Formula, Symmetry, Case, Theory, Remark, Result
RbVP₂O₈, "C2/m, No. 12", -, HSE06 hybrid DFT, -, density 3.043 g/cm³; mean distance to the nearest neighbour 1.663 Å; lattice constant a 8.275 Å; lattice constant b 5.078 Å; lattice constant c 8.495 Å; β of the conventional cell 93.76 °
W₂Pd₃Pt₃, "C222, No. 21", -, HISS, -, volume 14.7 Å³ per atom
Rb₂CdSnTe₄, "I4̄2m, No. 121", -, r2SCAN meta-GGA, -, mean electron mass 0.36 electron masses
Cr4Zn2CS, P-3m1, -, DFT (PBEsol), not the ground state, volume 11.5 Å³ per atom
GeSe₂, "P4₁2₁2, No. 92", shear strain of +3% between the [100] and [001] directions, PET-OMat-S+D3(BJ) (machine-learned potential), -, energy relative to the unstrained cell 1.878 meV/atom; shear stress 0.785 GPa
TiRuIr₂, "P4/mmm, No. 123", -, r2SCAN meta-GGA, -, calculated band gap 0.00 eV
SnY₄S₇, "P3̄m1, No. 164", -, vdW-DF-cx, -, energy of formation -1.98 eV per atom
CoCu3In2, Cm, -, HSE06 hybrid DFT, doubtful: it includes the strain energy of another functional's geometry, energy of formation 0.06 eV per atom